First-principles data

Ni2PtCo in P2/m was studied in SevenNet-0 (machine-learned potential), where its shear modulus (VRH average) equals 68.37 GPa, its Hill-averaged Young's modulus equals 187.3 GPa, its polycrystalline Poisson's ratio ν (Hill average) equals 0.370, its aggregate compressional wave velocity VP equals 5.128 km s⁻¹, its vt (polycrystal) equals 2.331 km s⁻¹ and its θD from elastic constants equals 339.4 K. Within MACE-MPA-0+D3(BJ) (machine-learned potential), In3SbP2 in Cc is found to have a shear modulus (VRH average) of 22.87 GPa, a Hill-averaged Young's modulus of 61.00 GPa, a polycrystalline Poisson's ratio ν (Hill average) of 0.334, an empirical Vickers hardness estimate of 3.453 GPa, an aggregate compressional wave velocity VP of 4.210 km s⁻¹ and a vt (polycrystal) of 2.104 km s⁻¹.